Computed values

formula  symmetry  method  result
Ba5Al4Bi5  P4nc  r2SCAN+rVV10  band centre from the Fermi level (filled shells, Bi 6p) -1.53 eV
Pt₂InS₃  No. 164  DFT-r2SCAN  band centre from the Fermi level (filled shells, S 3p) -4.94 eV
Bi₂AsS  No. 166  r2SCAN+rVV10  band centre from the Fermi level (filled shells, As 4p) -3.32 eV; electrons per atom (filled shells, S 3p) 4.6; band centre from the Fermi level (filled shells, S 3p) -3.89 eV
Cu₂InGeTe₄  No. 121  r2SCAN+rVV10  band centre from the Fermi level (filled shells, Ge 4s) -8.49 eV; electrons per atom (filled shells, Ge 4p) 2.2; electrons per atom (filled shells, Te 5s) 1.8; band centre from the Fermi level (filled shells, Te 5s) -12.09 eV; electrons per atom (filled shells, Te 5p) 4.4; band centre from the Fermi level (filled shells, Te 5p) -3.65 eV
AuSn₃Se₄  No. 139  r2SCAN+rVV10  band centre from the Fermi level (filled shells, Se 4p) -3.61 eV
LaMnSe₃  No. 62  DFT-r2SCAN  band centre from the Fermi level (filled shells, Se 4p) -2.94 eV
AgSnSe₂  No. 123  DFT-r2SCAN  band centre from the Fermi level (filled shells, Se 4p) -3.06 eV
VTeSe₄  No. 12  r2SCAN+rVV10  band centre from the Fermi level (filled shells, Se 4p) -2.81 eV
Ag₂CuAlTe₄  No. 82  r2SCAN+rVV10  band centre from the Fermi level (filled shells, Te 5s) -11.24 eV; electrons per atom (filled shells, Te 5p) 4.5; band centre from the Fermi level (filled shells, Te 5p) -2.63 eV
ScZrCS  No. 186  DFT-r2SCAN  band centre from the Fermi level (filled shells, S 3p) -4.74 eV
AgGe₃Te₄  No. 44  r2SCAN+rVV10  band centre from the Fermi level (filled shells, Te 5s) -11.38 eV; electrons per atom (filled shells, Te 5p) 4.2; band centre from the Fermi level (filled shells, Te 5p) -3.01 eV
La₃BiTe₂  No. 71  r2SCAN+rVV10  band centre from the Fermi level (filled shells, Bi 6p) -2.45 eV; electrons per atom (filled shells, Te 5s) 1.6; band centre from the Fermi level (filled shells, Te 5s) -12.22 eV; electrons per atom (filled shells, Te 5p) 4.4; band centre from the Fermi level (filled shells, Te 5p) -3.99 eV
Sc₄MgC₂Te  No. 187  DFT-r2SCAN  band centre from the Fermi level (filled shells, Te 5p) -3.75 eV
LaSnSb  Cmcm  r2SCAN+rVV10  band centre from the Fermi level (filled shells, Sn 5p) -2.14 eV; electrons per atom (filled shells, Sb 5s) 1.6; band centre from the Fermi level (filled shells, Sb 5s) -9.36 eV; electrons per atom (filled shells, Sb 5p) 3.2; band centre from the Fermi level (filled shells, Sb 5p) -2.80 eV
BaLaSe₂  No. 166  r2SCAN+rVV10  band centre from the Fermi level (filled shells, Se 4p) -4.06 eV
La₄P₃S  No. 65  r2SCAN+rVV10  band centre from the Fermi level (filled shells, S 3p) -4.18 eV